Calculated properties

Calculations on hexagonal AlN (P63mc) with Sn substituting for 6.25% of the Al atoms (3.0×10²¹ cm⁻³) (non-SOC calculation, ordered array of neutral impurities, host at its undoped r2SCAN lattice constants) with LAK on r2SCAN geometries (remark: not checked against measurements) yield a mean energy of the minority-spin Sn p level in the conduction band (above the valence band edge) of 6.27 eV, a bottom of the minority-spin Sn p level in the conduction band (above the valence band edge) of 5.79 eV, a top of the minority-spin Sn p level in the conduction band (above the valence band edge) of 6.91 eV, a filling of the minority-spin Sn p level in the conduction band of 0.0 % and a share on Sn of the minority-spin Sn p level in the conduction band of 28 %.